| Compound | Space group | Case | Functional | Remark | Result |
|---|---|---|---|---|---|
| Ca3FeO5 | P6_3/mmc, No. 194 | - | HSE | - | calculated E_g (direct) 1.44 eV |
| Ti2V | P-3m1 | - | PBEsol+DMFT at 600 K with a fixed double counting, paramagnetic | - | DMFT gap in the paramagnetic phase 0.0 eV; DMFT mass renormalization 1.61; γ_DMFT per f.u. 28.5 mJ/(mol K²); largest single-axis instantaneous local moment from dynamical mean-field theory 2.19 μB; largest long-lived local moment of the paramagnet along a single axis from dynamical mean-field theory 1.06 μB |
| Co2MnO5(OH) | Pmn21 | - | r2SCAN+rVV10 | - | largest site-resolved magnetic moment 2.33 μB; spontaneous magnetization 0.29 T; magnitude of the spin polarisation of the Fermi-level density of states 100 %; ferromagnetic stabilization energy relative to the lowest competing magnetic order 19 meV per magnetic atom |
| AlGa2InO6 | P2_1/c, No. 14 | - | r²SCAN | - | mass density 5.67 g/cm^3; E_compound − E_competing phases 40 meV/atom; cohesive energy (E_coh) 5.17 eV per atom |
| NiO6SiW | P-1, No. 2 | - | r2SCAN+U | the magnetic order is undecided | magnetic moment per atom 0.11 Bohr magnetons per atom |
| SiP2O7 | C2/c | - | r²SCAN | - | formation enthalpy -2.47 eV per atom |
| B3MnRe6 | P6_3mc, No. 186 | - | GGA-PBEsol | - | shear modulus μ 170 GPa; modulus of elasticity in tension 440 GPa |
| BiIrO3 | Pc, No. 7 | - | r2SCAN+rVV10 | - | formation enthalpy -1.03 eV per atom |
| GaO3Ti | Cmcm, No. 63 | - | r2SCAN+U | - | magnetic moment per atom 0.00 Bohr magnetons per atom |
| molybdenum iron boride | P4/mbm, No. 127 | double counting: fixed, kelvin: 600 | PBEsol+DMFT at 600 K with a fixed double counting | - | relative DMFT spectral weight of the magnetic ions at the poorer gap edge (taken as 0 for no gap or a gap set by a wide band) 0.00 % |
| NaS2Sm | R-3m, No. 166 | - | G₀W₀@HSE06 | 4f levels left out | smallest direct quasiparticle gap from G0W0 on top of HSE06 4.89 eV; minimum direct gap minus fundamental gap (G0W0 on HSE06) 0.80 eV |
| Mn2Sn2O5 | P-1 | - | r2SCAN+U+rVV10 | - | formation enthalpy -1.84 eV per atom |
| Ca5N5Pd3 | P4/mmm, No. 123 | double counting: fixed, bands: pbesol, kelvin: 600 | PBEsol+DMFT at 600 K with a fixed double counting, paramagnetic | - | DMFT gap in the paramagnetic phase 0.0 eV; DMFT mass renormalization 1.14; γ_DMFT per f.u. 22.6 mJ/(mol K²); largest long-lived local moment of the paramagnet along a single axis from dynamical mean-field theory 0.20 μB; largest single-axis instantaneous local moment from dynamical mean-field theory 0.96 μB |
| Mn2Pt | I4/mmm | - | r²SCAN | - | V/N 14.9 Å3/atom |
| AlPt4Zr | I4/mmm, No. 139 | - | r²SCAN | - | V/N 15.6 Å3/atom |
| Mn5Sn3Zr2 | I4/mmm, No. 139 | - | r²SCAN | - | mass density 7.13 g/cm^3; E_compound − E_competing phases 18 meV/atom; cohesive energy (E_coh) 3.99 eV per atom; Fermi-level density of states 0.49 per eV per atom |
| MnFeSe2 | I-42d | - | r²SCAN | - | largest site-resolved magnetic moment 4.21 μB; spontaneous magnetization 0.12 T; ferromagnetic stabilization energy relative to the lowest competing magnetic order -184 meV per magnetic atom |
| Mg3Sb4ScTi | P3m1, No. 156 | - | r2SCAN+rVV10 | - | largest site-resolved magnetic moment 0.32 μB; spontaneous magnetization 0.00 T; magnitude of the spin polarisation of the Fermi-level density of states 4 % |
| lanthanum yttriate | R-3, No. 148 | - | r²SCAN | - | magnetic moment per atom 0.00 Bohr magnetons per atom |
| Mn2Fe5GaN8 | I-4m2 | - | r²SCAN | - | compression modulus 164 GPa |
| Cs5F13TiZr | P3m1, No. 156 | - | r²SCAN | - | mass density 3.77 g/cm^3; E_compound − E_competing phases 43 meV/atom; cohesive energy (E_coh) 4.77 eV per atom |
| C2HfTa | R-3m, No. 166 | - | derived from VASP (r2SCAN) and from the RPA on formation and cohesion (on r2SCAN's orbitals) | - | absolute deviation of the functional's formation energy E_f from the RPA value 0.00 eV per atom |
| MgO3Zn2 | Immm, No. 71 | - | a fit to the RPA's screening (on r2SCAN's bands) | - | screening parameter μ 1.48 Å⁻¹ |
| Au5Mn | P-3m1, No. 164 | - | r²SCAN | - | V/N 17.3 Å3/atom |